Computed values

A neutral Pd vacancy (V(Pd)) in LiPd2Ag (I4/mmm) was studied in r²SCAN with the RPA's correction, where its V_Pd formation energy (RPA-corrected) equals 1.35 eV.

Within r²SCAN with the RPA's correction, a neutral Pd vacancy (V(Pd)) in CsCl-type PdCu is found to have a V_Pd formation energy (RPA-corrected) of 1.54 eV.

Within r²SCAN with the RPA's correction, a neutral Pd vacancy (V(Pd)) in L12 TiPd3 is found to have a V_Pd formation energy (RPA-corrected) of 2.44 eV.

A neutral Pd vacancy (V(Pd)) in C11b HfPd2 was studied in r²SCAN with the RPA's correction, where its V_Pd formation energy (RPA-corrected) equals 2.28 eV.

Within r²SCAN with the RPA's correction, a neutral Pd vacancy (V(Pd)) in ZrPd3 (Pm-3m) is found to have a V_Pd formation energy (RPA-corrected) of 2.64 eV.

Within r²SCAN with the RPA's correction, a neutral Pd vacancy (V(Pd)) in TbPd3Au2 (Cmmm) is found to have a V_Pd formation energy (RPA-corrected) of 1.53 eV.

A neutral Pd vacancy in MgPd3 (I4/mmm) was studied in r²SCAN with the RPA's correction, where its V_Pd formation energy (RPA-corrected) equals 1.42 eV.

Within r²SCAN with the RPA's correction, a neutral Pd vacancy (V(Pd)) in Li3Pd (Fm-3m) is found to have a V_Pd formation energy (RPA-corrected) of 1.36 eV.

A neutral Pd vacancy (V(Pd)) in full-Heusler Pd2TiSn was studied in r²SCAN with the RPA's correction, where its V_Pd formation energy (RPA-corrected) equals 1.29 eV.